crystal & space group & system & functional & result & experiment \\
\hline
Ge$_2$VSbTe$_5$ & P3m1, No. 156 & +0.5% strain applied along the [11$\bar{2}$0] axis & rev-vdW-DF2 & density of states within about 0.2 eV of the Fermi level 0.445 states/eV per atom; spin polarisation near the Fermi level 90.35 %; largest spin moment on one atom 2.109 μB; energy relative to the unstrained cell 0.116 meV/atom; uniaxial stress, positive in tension 0.304 GPa & - \\
MoSiC2 & P63mc & - & optB88-vdW & density of states within about 0.2 eV of the Fermi level 0.351 states/eV per atom & - \\
WRb$_2$Cl$_6$ & Fm$\bar{3}$m, No. 225 & - & RPBE & density of states within about 0.2 eV of the Fermi level 1.353 states/eV per atom & - \\
B2 AgMg & Pm$\bar{3}$m, No. 221 & - & PBEsol & density of states within about 0.2 eV of the Fermi level 0.280 states/eV per atom; mean Fermi velocity 12.72 10⁵ m/s; melting point 1085 K & melting point = 820 °C, or 1093 K \\
B2 ruthenium monoaluminide & - & external pressure of 2.5 GPa & LDA & density of states within about 0.2 eV of the Fermi level 0.738 states/eV per atom; mean Fermi velocity 5.905 10⁵ m/s & - \\
Co$_2$RuNb & P4/mmm, No. 123 & - & LDA & density of states within about 0.2 eV of the Fermi level 1.010 states/eV per atom; mean Fermi velocity 3.348 10⁵ m/s & - \\
ZrAg5Sn2 & Pmm2 & -1% biaxial strain in the (100) plane & PBEsol & density of states within about 0.2 eV of the Fermi level 0.440 states/eV per atom; energy relative to the unstrained cell 1.918 meV/atom; mean in-plane stress, positive in tension -1.652 GPa & - \\
NiRu & Pm-3m & at 1.5 GPa & r2SCAN & density of states within about 0.2 eV of the Fermi level 1.021 states/eV per atom; mean Fermi velocity 4.816 10⁵ m/s & - \\